formula, symmetry, system, theory, N(E) within ~0.2 eV of E_F [states/eV per atom]
Zr3Ti3Sn2P, P-62m, on the lattice of Zr3Ti3Ge2P, PBEsol, 0.344